Task: estimate the LAK on r2SCAN geometries result for an H atom (of a hydroxyl; nearest O at 0.975 and 2.06 Å; its O has Ga at 1.92 Å (which has 4 O), In at 2.22 Å (6 O)) at interstitial H (charge -1; as a hydroxyl; nearest metals Ga at 2.4 Å, Zn at 2.7 Å, In at 2.7 Å, Ga at 2.9 Å and Ga at 3.0 Å) in InGaZnO₄ in the amorphous phase (remark: such values missed their lab check, which had only other elements; a learned potential made the glass; metals trap two of the electrons, and in HSE06 such forms are almost never as stable as charge +1; includes a lasting rearrangement of the glass).
Answer: nuclear quadrupole coupling constant C_Q of ²H 0.267 MHz and EFG tensor asymmetry 0.08